Calculated properties

At the DFT (r2SCAN) level, CoCa₃Ge₅O₁₄ (space group P321) shows a net magnetization of 0.13 μB/atom.

According to DFT (PBEsol), PdCo3 (space group R-3m) has a net magnetization of 1.36 μB/atom.

According to PBE+U, EuSr2I6 (space group C2/c) has a net magnetization of 0.78 μB/atom.

At the revTPSS level, SnRuBa₂O₆ (space group P4/mmm) shows a net magnetization of 0.21 μB/atom.

At the r²SCAN+D4 level, ZnCd₂CuO₄ (space group Amm2) shows a net magnetization of 0.13 μB/atom.

At the AM05 level, RuZrSr₂O₆ (space group I4/m) (+1.2% uniaxial deformation along [100]) shows a net magnetization of 0.20 μB/atom.

According to DFT (r2SCAN), MnCd₅S₅Se (space group P3m1) (under 0.5 GPa pressure) has a net magnetization of 0.42 μB/atom.

At the DFT-LDA level, Pd₅CoFe₆ (space group P4/mmm) shows a net magnetization of 1.67 μB/atom.

According to DFT (PBEsol), VNb₃Se₄Te₄ (space group P3m1) (ε_biax = +2% in the (10-10) plane) has a net magnetization of 0.07 μB/atom.

At the RPBE level, VZr₃N₄ (space group Pm-3m) (ε_biax = +1% in the (001) plane) shows a net magnetization of 0.00 μB/atom.

According to DFT (PBE), HCrO2 (space group Pnma) has a net magnetization of 0.00 μB/atom.

According to DFT-LDA, Ge₂V₂Te₅ (space group P-3m1) has a net magnetization of 0.46 μB/atom.

According to PBE+U, Au₂CoSr₂O₆ (space group I4/mmm) has a net magnetization of 0.00 μB/atom.

At the vdW-DF-cx level, SbVS₄ (space group P3m1) (ε_biax = -1% in the (0001) plane) shows a net magnetization of 0.17 μB/atom.

At the TPSS level, Mn3Al (space group Fm-3m) (remark: not the ground state) shows a net magnetization of 0.99 μB/atom.

At the DFT (PBE) level, TiCo (space group Pm-3m) (at the lattice parameters of CoFe) (remark: doubtful) shows a net magnetization of 0.29 μB/atom.

According to SCAN, CrLaTeO₆ (space group P-31m) has a net magnetization of 0.26 μB/atom.

At the DFT (PBE) level, V₂Ca₂O₅ (space group Pbam) (+2.4% [100] uniaxial strain, lateral dimensions fixed) (remark: not the ground state) shows a net magnetization of 0.42 μB/atom.

According to DFT-LDA, B1 ferrous oxide (ε_biax = -2% in the (001) plane) has a net magnetization of 1.84 μB/atom.

At the PBE+U level, SrFe2F8 (space group I422) shows a net magnetization of 0.00 μB/atom.

According to DFT (PBE), gadolinium orthogallate (space group C2/m) has a net magnetization of 1.40 μB/atom.

According to DFT (PBEsol), GaPdCo₆N₂ (space group P4/mmm) (sheared by +4.5% between the [110] and [001] axes) has a net magnetization of 0.66 μB/atom.

At the DFT (PBE) level, FeCo (space group Cmmm) (ε_biax = -1% in the (001) plane) shows a net magnetization of 2.18 μB/atom. In experiments on unstrained FeCo (CuZn type, Pm-3m), the saturation moment per atom is 2.35 μB (0 K, ordered state).

At the revTPSS level, CrRb₂F₆ (space group Fm-3m) (ε_biax = +3% in the (001) plane) shows a net magnetization of 0.22 μB/atom.